DFT results

- Ba2CoZnO2Se2 (P3m1), on the lattice of Sr2CoZnO2Se2: HLE17 maximum spin magnetic moment on a single atom 2.417 Bohr magnetons
- monoclinic Ga$_{2}$Se$_{2}$S (Cm): r2SCAN+D4 volume 25.6 Å³/atom
- cubic RbGaH$_{4}$ (F-43m): HISS volume 18.0 Å³/atom
- monoclinic YScIn$_{2}$N$_{4}$ (P2/m): r2SCAN average electron effective mass 0.28 m0
- Ge4SF6 (R3): HSE06+D3(BJ) second-order elastic constant C$_{33}$ 10.42 GPa, second-order elastic constant C$_{44}$ 7.77 GPa, Voigt-Reuss-Hill Poisson ratio ν$_{VRH}$ 0.296
- cubic RuZnGaAl (F-43m): OFR2 E$_{f}$ -0.08 eV per atom
- Mg2SeTe (I-42d), -2.4% biaxial strain in the (001) plane: PBEsol+SOC calculated direct gap E$_{g}$,dir 2.128 eV
- rhombohedral Sb$_{2}$Se$_{2}$Te (R3m), uniaxial strain ∥ [0001]: -1%: r2SCANh calculated bandgap 0.68 eV
- tetragonal Mg$_{4}$Cl$_{3}$FAt$_{4}$ (I-42m): r2SCAN+rVV10+SOC E$_{f}$ -1.42 eV per atom
- tetragonal LaBi$_{2}$O$_{4}$Br (P4/mmm): r2SCAN volume 18.6 Å³/atom
- B2AsP (P-4m2), 1 + 1 superlattice: PBEsol volume 12.6 Å³/atom
- orthorhombic silver tetrathiophosphate (Pmn2$_{1}$): r2SCAN (remark: without LO-TO splitting) highest-frequency Γ mode without LO–TO splitting 533 cm-1
- HgInPS (R3m): GW (G0W0 from r2SCAN) calculated bandgap 0.83 eV
- monoclinic Pb$_{2}$MgSnSe$_{4}$ (P2/m): MACE-MPA-0 (machine-learned potential) Hill-averaged shear modulus G$_{H}$ 20.35 GPa, Hill-averaged Young's modulus 53.58 GPa, Voigt-Reuss-Hill Poisson ratio ν$_{VRH}$ 0.316, v$_{L}$ (polycrystal) 3.381 km s⁻¹, speed of sound (shear waves, polycrystal) 1.752 km s⁻¹, Debye temperature (elastic) 193.8 K
- tetragonal B$_{2}$NP (P-4m2): vdW-DF2 (remark: without LO-TO splitting) highest-frequency Γ mode without LO–TO splitting 935 cm-1
- trigonal ordered Sc$_{0.5}$Ga$_{0.25}$Al$_{0.25}$N (P3m1): DD-PBE0 calculated direct gap E$_{g}$,dir 4.174 eV
- tetragonal Sr$_{2}$InO$_{3}$Cl (P4/nmm), in the unit cell of Ba$_{2}$InO$_{3}$Cl: LC-ωPBE calculated bandgap 8.65 eV
- tetragonal HfVPd₂Si₄ (P4/mmm): HSE06 E$_{f}$ -0.49 eV per atom
- AgHg2BSe4 (I-4), +1.6% biaxial strain in the (001) plane: PBEsol volume 23.7 Å³/atom
- cubic KBaBi (F-43m): PET-OMat-S+D3(BJ) (machine-learned potential) v$_{L}$ (polycrystal) 2.522 km s⁻¹, speed of sound (shear waves, polycrystal) 1.170 km s⁻¹, Debye temperature (elastic) 108.2 K
- tetragonal RbF$_{2}$ (I4/mmm), +3% axial strain along [100] at fixed cross-section: r2SCAN average nearest-neighbor distance 2.217 Å, minimum first-shell coordination distance d$_{min}$ of Rb 2.717 Å, longest Rb–neighbour distance in the first coordination sphere 2.963 Å
- Hf2GeN4 (I-42d), -1.2% uniaxial strain along [001]: DD-RSH-CAM calculated bandgap 3.09 eV
- LaZnSi (Imma): PBEsol v$_{L}$ (polycrystal) 4.978 km s⁻¹, speed of sound (shear waves, polycrystal) 2.881 km s⁻¹, Debye temperature (elastic) 341.8 K
- monoclinic CsLiMgTe$_{2}$ (C2/m): HSE06 Te-site bond distance averaged over the first neighbor shell 2.807 Å